Simulation summary

SnSc2Se4, sheet by r2SCAN+rVV10 (remark: doubtful) → ionization energy 5.49 eV
W₂MoS₄Se₂, two-dimensional structure, ε_biax = +2% in plane by HSE06@PBE (remark: doubtful) → ionization energy 6.00 eV
TiSnS₄, two-dimensional structure by rSCAN → ionization energy 6.79 eV
Sn₂NBr, two-dimensional structure by DFT (PBEsol) → ionization energy 5.23 eV
ordered ZrSTe₀.₇₅Se₀.₂₅, two-dimensional structure, lattice fixed to that of Sn₄S₄Te₃Se by hybrid DFT (HSE06) (remark: doubtful) → ionization energy 5.14 eV
indium sulfide, two-dimensional structure by DFT (PBE) → ionization energy 6.87 eV
RuNiCl₆, two-dimensional structure, ε_biax = -1% in plane by DFT (LDA) → ionization energy 6.22 eV
ordered Mo₀.₂₅W₀.₇₅Se₂, two-dimensional structure, ε_biax = +2% in plane by DFT (r2SCAN) → ionization energy 5.49 eV
ZrSSe, two-dimensional structure, lattice fixed to that of SnSSe by vdW-DF2 → ionization energy 6.38 eV
BiSbSTe₂, two-dimensional structure by PBEsol+D3(BJ) (remark: doubtful) → ionization energy 4.89 eV
ZrSnS₄, two-dimensional structure, ε_biax = +1% in plane by DFT (PBE) → ionization energy 6.66 eV
tin diselenide, two-dimensional structure by DFT (r2SCAN) → ionization energy 6.37 eV
MoSe2, sheet, -1% biaxial strain in its plane by revPBE → ionization energy 5.31 eV
tin monoxide, two-dimensional structure, ε_biax = +6% in plane by DFT (PBE) → ionization energy 5.01 eV
tungsten disulfide, two-dimensional structure by DFT (LDA) → ionization energy 5.93 eV
WMoSe4, sheet by DFT (PBEsol) → ionization energy 5.04 eV